orthorhombic scandium zirconium germanide ScZrGe$_4$ (Amm2), (010) slab, 7.6 Å thick film by mBEEF => work function 4.45 eV
monoclinic lanthanum scandium aluminum oxide La$_2$ScAlO$_6$ (P2$_1$/c), Hg dopant on an Al site, substituted fraction x = 1/4 by DFT-r2SCAN => length of lattice vector a 5.594 angstrom, b-axis lattice constant 5.635 angstrom, cell length c 9.761 angstrom, mean distance between the dopant and its 6 nearest neighbours 2.183 angstrom, change in average atomic volume 4.774 %
nickel bismuth fluoride NiBi$_2$F$_8$, neutral missing F atom (next to 1 Ni) in a sheet, 33 atoms/cell by DFT-PBEsol (remark: doubtful) => work function 5.36 eV
tetragonal Cu$_2$ZnSnSe$_4$ (CZTSe) (I-42m), C dopant on a Se site, substituted fraction x = 1/16 by DFT-HSE06 (remark: doubtful: it includes the strain energy of another functional's geometry) => substitutional energy 5.26 eV